Crystal & Symmetry & Case & Method & Result \\
\hline
CdGeAsP (110) surface & Cc, #9 & terminated by half a plane of As over Cd, from the bulk band edges & hybrid DFT (HSE06) & electron affinity 3.66 eV \\
MgSrBaSi₂O₇ & P2₁, #4 & Al_Mg defect & r2SCAN with HSE06 band edges & (-1/+1) level relative to the valence band maximum 6.04 eV; (-1/+1) level's depth below the conduction band minimum 0.26 eV \\
AlLaO₃ & R-3c, #167 & migration of the Ar interstitial, rhombohedral, q = 0 & DFT (r2SCAN) & 3D migration barrier 0.98 eV \\
Pt₂CaO₄ (210) surface & P4₂/mmc, #131 & terminated by 2 O (out of PtO₄) over Pt (out of CaPt₂), PtO₂ (out of PtO₄) and PtO₄ & DFT (r2SCAN) & workfunction 6.65 eV \\